cod adsorbed on Al/Cu-terminated η2-CuAl(001) (axes b < c < a), cod: 1,5-cyclooctadiene by detailed balance with unit sticking on r2SCAN+rVV10//rev-vdW-DF2 (remark: the same calculation in rev-vdW-DF2 missed its lab check on binding energies) → log10 of the desorption rate constant in s⁻¹ (200 °C) 3.8, log10 of the desorption rate constant in s⁻¹ (300 °C) 6.3, log10 of the desorption rate constant in s⁻¹ (400 °C) 8.0
CH3CH2CH3 adsorbed on the Si/Ti-terminated Ti5Si3(0001) surface by detailed balance with unit sticking on r2SCAN+rVV10//rev-vdW-DF2 (remark: the same calculation in rev-vdW-DF2 missed its lab check on binding energies; run without spin, with rev-vdW-DF2's change with spin added; the program warned about an electronic state) → log10 of the desorption rate constant in s⁻¹ (200 °C) 11.0, log10 of the desorption rate constant in s⁻¹ (300 °C) 11.8, log10 of the desorption rate constant in s⁻¹ (400 °C) 12.4
adsorbed IrF6 on Ir(100) by detailed balance with unit sticking on RPBE//rev-vdW-DF2 (remark: the same calculation in rev-vdW-DF2 missed its lab check on binding energies) → log10 of the desorption rate constant in s⁻¹ (200 °C) 5.7, log10 of the desorption rate constant in s⁻¹ (300 °C) 7.5, log10 of the desorption rate constant in s⁻¹ (400 °C) 8.7
AlH2(EtCp) adsorbed on Al-terminated NiAl(100) by detailed balance with unit sticking on RPBE//rev-vdW-DF2 (remark: the same calculation in rev-vdW-DF2 missed its lab check on binding energies; an adsorbate's ring lies on the surface, and has nearly left its metal) → log10 of the desorption rate constant in s⁻¹ (200 °C) 1.0, log10 of the desorption rate constant in s⁻¹ (300 °C) 4.4, log10 of the desorption rate constant in s⁻¹ (400 °C) 6.8
adsorbed CH3NH2 on Pt(111) by detailed balance with unit sticking on rev-vdW-DF2 (remark: this method missed its lab check on binding energies) → log10 of the desorption rate constant in s⁻¹ (200 °C) 2.5, log10 of the desorption rate constant in s⁻¹ (300 °C) 4.9, log10 of the desorption rate constant in s⁻¹ (400 °C) 6.6
Al(CH3)2F adsorbed on Al/Ru-terminated RuAl(110) by detailed balance with unit sticking on RPBE//rev-vdW-DF2 (remark: the same calculation in rev-vdW-DF2 missed its lab check on binding energies; some starts fell apart, so it may be short-lived) → log10 of the desorption rate constant in s⁻¹ (200 °C) 10.1, log10 of the desorption rate constant in s⁻¹ (300 °C) 11.4, log10 of the desorption rate constant in s⁻¹ (400 °C) 12.3